DFT results

crystal	space group	system	functional	remark	result
IrSi	Pnma	Au migration by the vacancy mechanism, on Si's site, paired with a vacancy of Si, axes b < a < c	RPBE on r2SCAN geometries	not checked against measurements; activation energies built on it missed their lab check	migration energy along [010] 1.00 eV; upper-bound activation energy for migration in three dimensions 1.96 eV; maximum saddle-point energy of the dopant-moving jumps, with the lowest dopant–vacancy pair as zero 0.27 eV
rutile SnO2	P42/mnm	N migration by the interstitial mechanism, path: the lowest for long-range travel along one line, charge +1	DFT (PBEsol)	a change of spin could lower the barrier; not checked against measurements	migration barrier 1.32 eV